Computed values

r2SCAN+U run on ilmenite-type NiMnO3 finished: bulk modulus B = 206 GPa
r²SCAN run on Co1 Sn2 Ta6 [P-62m] finished: bulk modulus B = 188 GPa
r²SCAN run on Ga2 N1 O1 Sc6 [Fm-3m] finished: bulk modulus B = 115 GPa
r²SCAN run on Mn1 Na1 Sb1 [P4/nmm] finished: bulk modulus B = 32 GPa